* Na3Sr2CaSb2Bi (space group Amm2), (010) surface, 20.9 Å film: HISS calculated band gap 1.00 eV
* BaMg5Ni2 (space group C2/m): DFT-PBEsol calculated band gap 0.00 eV